Calculated properties

According to DFT (r2SCAN), the Cd3Te2S (21-30) surface (space group P31m, #157) has a surface energy σ of 0.26 J/m².

At the DFT (r2SCAN) level, the TiV2Mo6 (5-1-41) surface (space group P-31m, #162) shows a surface energy σ of 3.09 J/m².

At the DFT (r2SCAN) level, the (11-23) surface of Zn3InPTe3 (space group R3m) shows a surface energy σ of 0.53 J/m².

According to DFT (r2SCAN), a (011) slab of BiNbO4 (bismuth niobate) (space group C2/c, #15) has a surface energy σ of 0.58 J/m².

At the r²SCAN+D3 level, the Sr2ZnTaO6 (3-1-21) surface (space group R-3, #148) shows a surface energy σ of 1.05 J/m².

According to DFT (r2SCAN), the (113) surface of karrooite (MgTi2O5) (space group Cmcm) has a surface energy σ of 0.92 J/m².

At the DFT (r2SCAN) level, the Y2Ni2O7 (211) surface (space group Fd-3m, #227) (no spin) shows a surface energy σ of 1.66 J/m².

According to r²SCAN+rVV10, the Cs2TeSeS (130) surface (space group Cc, #9) has a surface energy σ of 0.32 J/m².

According to DFT (r2SCAN), the (01-18) surface of Hf3TaC2N2 (space group R-3m) has a surface energy σ of 1.76 J/m².

At the DFT (r2SCAN) level, the Sr7LaPt2 (100) surface (space group Cmmm, #65) shows a surface energy σ of 0.35 J/m².

According to DFT (r2SCAN), the (0001) surface of SrAgAl4Si2 (space group R-3m) has a surface energy σ of 1.02 J/m².

According to r²SCAN+U, the Na2MgMnF6 (100) surface (space group Pna2_1, #33) has a surface energy σ of 0.70 J/m².

At the r²SCAN+D4 level, the Cu6AsSe (001) surface (space group P4mm, #99) shows a surface energy σ of 0.30 J/m².

According to DFT (r2SCAN), the Rb6MgTl6Sn6 (11-20) surface (space group R-3, #148) has a surface energy σ of 0.19 J/m².

At the r²SCAN+rVV10 level, the Y4NiRh3BiTe3 (11-23) surface (space group R3m, #160) (no spin) shows a surface energy σ of 1.33 J/m².

At the DFT (r2SCAN) level, a (010) slab of Cu2ZnSiS4 (copper zinc silicon sulfide) (space group Pc, #7) shows a surface energy σ of 0.37 J/m².

At the DFT (r2SCAN) level, the (010) surface of Fe2Pd6Cu (space group Fmmm) shows a surface energy σ of 1.50 J/m².

At the DFT (r2SCAN) level, the (111) surface of NaB12 (space group Fm-3m) (another cut) shows a surface energy σ of 2.80 J/m².

According to r²SCAN+U, the (11-26) surface of NiTi(BO3)2 (space group R-3) has a surface energy σ of 1.12 J/m².

At the DFT (r2SCAN) level, the (101) surface of SiAs12O20 (space group I-4) (remark: perhaps lowered by a distortion) shows a surface energy σ of 0.34 J/m².

According to DFT (r2SCAN), the Ge2AsO6 (100) surface (space group P4_2/mnm, #136) (remark: perhaps lowered by a distortion) has a surface energy σ of 0.47 J/m².

According to r²SCAN+U, a (010) slab of SnWO4 (tin tungstate) (space group Pnna, #52) (remark: may be polar) has a surface energy σ of 1.98 J/m².

At the DFT (r2SCAN) level, the Li3Cd2SiAs (101) surface (space group P-4m2, #115) shows a surface energy σ of 0.53 J/m².

At the DFT (r2SCAN) level, the (010) surface of FeCo2Si6 (space group Cmcm) (no spin) shows a surface energy σ of 1.89 J/m².

According to DFT (r2SCAN), the CuBe2BS4 (210) surface (space group P-42m, #111) has a surface energy σ of 0.76 J/m².

At the DFT (r2SCAN) level, the Tl2In2Ga2Te9 (110) surface (space group P-4, #81) shows a surface energy σ of 0.15 J/m².

At the DFT (r2SCAN) level, the (11-26) surface of TiSnF6 (space group R-3) shows a surface energy σ of 0.07 J/m².

At the DFT (r2SCAN) level, the Ti2NbZnB4 (0001) surface (space group P-6m2, #187) shows a surface energy σ of 1.81 J/m².

At the r²SCAN+rVV10 level, the ordered ZrSe2.5S0.5 (10-3) surface (space group Pm, #6) shows a surface energy σ of 0.32 J/m².

According to r²SCAN+rVV10, the SrCu2Ge2 (103) surface (space group I4/mmm, #139) has a surface energy σ of 1.05 J/m².

According to r²SCAN+rVV10, the LiGe2Br5 (201) surface (space group C2/m, #12) has a surface energy σ of 0.17 J/m².

According to DFT (r2SCAN), the K5O (032) surface (space group Pmmn, #59) (remark: perhaps lowered by a distortion) has a surface energy σ of 0.11 J/m².